Calculated properties

compound	symmetry	system	functional	remark	result	experiment
Mo4Ti5	P-3m1	-	HISS	-	average volume per atom 16 Å^3/atom	-
Al4NiRh3	P4/mmm	-	r²SCAN	-	average volume per atom 13 Å^3/atom	-
Au3CuZr2	P4mm	-	LDA	-	mean density of states in a window of roughly ±0.2 eV centred on E_F 0.546 states/eV per atom	-
NiNbSi3	Cmmm	[001] axis strained uniaxially by -1.6%	r²SCAN	-	length of lattice vector a 3.841 angstrom; lattice constant b 20.30 angstrom; cell parameter along the c axis 3.624 angstrom; crystallographic density D_x 5.545 g/cm^3; mean nearest-neighbor separation 2.274 angstrom; smallest first-neighbour distance of niobium 2.698 angstrom	-
Ni2Si3Ge	Pn-3m	-	MACE-MPA-0 (machine-learned potential)	-	formation energy from the elements -0.3 eV atom⁻¹	-
K2CAs2	I4/mmm	-	TASK	-	calculated band gap 2.2 eV	-
Pt4Cr	P-1	-	PBEsol	-	formation energy from the elements -0.2 eV atom⁻¹	-
CdMnHf2C	P4/mmm	-	GAM	-	ω_max(Γ) of the simulation cell 762.0 cm^-1	-
Cd2STe	Pmc21	-	HSE06	-	calculated band gap 1.5 eV	-
Mg4HgS2Te3	Cm	-	PBEsol	-	orientationally averaged effective hole mass (harmonic average) 0.584 m_0	-
ZrLiNaF6	P312	-	PBEsol	-	formation energy from the elements -3.4 eV atom⁻¹	-
ZnMgRu2Cr	Pmmn	-	HSEsol	-	average volume per atom 14 Å^3/atom	-
IrPtNiGa	P4/nmm	-	HSE06	doubtful	average volume per atom 14 Å^3/atom	-
C40 TiSi2	P6222	-1% equibiaxial strain in (10-10)	HSE06	-	calculated band gap 0.0 eV	unstrained TiSi2 (face-centred orthorhombic, Fddd): band gap 0 eV (a metal, no gap)
NiCo5	Cmmm	[100] axis strained uniaxially by +0.8%	HSEsol	-	average volume per atom 11 Å^3/atom	-
Ag2Ta3	I4/mmm	-	MACE-MPA-0 (machine-learned potential)	-	Voigt–Reuss–Hill shear modulus 38.67 GPa; Young's modulus (Voigt–Reuss–Hill average) 104.7 GPa; elastic constant C11 192.7 GPa; elastic constant C12 144.5 GPa; elastic constant C13 114.0 GPa; elastic constant C33 104.2 GPa	-